Simulation summary

crystal; symmetry; system; functional; remark; electron affinity χ [eV]
NaAg2TlSe2; P-3m1; (11-20) surface, 4.5 Å film; MS1; -; 2.88
Al3B5N5P3; Cm; sheet, 2 layers; r2SCAN+D3(BJ)-ATM; doubtful: the cell may not be fully relaxed; 4.07
BaCaSi(100); No. 62; slab thickness = 16.9 Å; r2SCAN; -; 3.59
BaZrN2(100); No. 129; slab thickness = 8.3 Å; HSE06; -; 1.09
Ge3S2I2; C2/m; sheet, 2 layers; r2SCAN+rVV10; -; 4.05
Cs3IrH6(110); No. 225; slab thickness = 9.5 Å; TM; -; 1.66
matlockite-type BaFCl; P4/nmm; (100) surface, 6.5 Å film; r2SCAN; -; 0.71
barium acetylide(010); No. 15; slab thickness = 9.4 Å; HSEsol; -; 1.72
scheelite-type lithium scandium tetrafluoride(001); -; slab thickness = 7.5 Å; r2SCAN+rVV10; -; 2.94
InGeS3; -; atomically thin sheet; TM; -; 4.40
GaF3; R-3c; (10-10) surface, 5.8 Å film; r2SCAN; -; 5.14
CsOsNO3(010); No. 62; slab thickness = 3.6 Å; HSE06; -; 3.05
Cs2Cu2SSe; Amm2; (010) surface, 10.7 Å film; r2SCAN; -; 0.90
Y3As2Bi(10-10); No. 164; slab thickness = 7.2 Å; r2SCAN+SOC; -; 3.66
Ge6SnSe8; -; sheet; r2SCAN; -; 4.72
In3GaSe3S; Pmc21; sheet, 1 layer; rVV10; -; 4.78